First-principles data

Q: What does a mean-field microkinetic model on rev-vdW-DF2 (worse than guessing on published processes) give for CoSi2 deposition by thermal ALD with successive exposures of silicon-terminated CoSi2(111) to Co(C5H7O2)2, Si2Cl6 and H2 (doses: 10 Pa for 2 s then 100 Pa for 10 s then 100 Pa for 10 s, with 5 s purges, acac: acetylacetonate) (remark: this model missed its lab check; growth from the precursor alone may be false; the model has no sink for the precursor's carbon, so any that stays limits growth; saturation is unsure, as dense layers rebuild the surface; self-limited growth, off the film's composition, with solid SiO2 favoured; not yet steady)?
A: The net Co gain per ALD cycle at a substrate temperature of 300 °C is 0.23 atoms/nm² and the net Si gain per ALD cycle at a substrate temperature of 300 °C is 0.11 atoms/nm².

Q: What does a mean-field microkinetic model on optB88-vdW//rev-vdW-DF2 (worse than guessing on published processes) give for thermal ALD of CoSi on Co/Si-terminated CoSi(100) using Co(acac)2 followed by SiH2I2 (doses: 10 Pa for 2 s then 100 Pa for 10 s, with 5 s purges, acac: acetylacetonate) (remark: this model missed its lab check; growth from the precursor alone may be false; the model has no sink for the precursor's carbon, so any that stays limits growth; some by-products' volatility is assumed; no growth of CoSi, with solid SiO2 favoured; that may be false, as this functional puts deposition too far uphill)?
A: The net Co gain per ALD cycle at a substrate temperature of 200 °C is 0.00 atoms/nm², the net Si gain per ALD cycle at a substrate temperature of 200 °C is 0.00 atoms/nm², the net Co gain per ALD cycle at a substrate temperature of 300 °C is 0.066 atoms/nm² and the net Si gain per ALD cycle at a substrate temperature of 300 °C is 0.13 atoms/nm².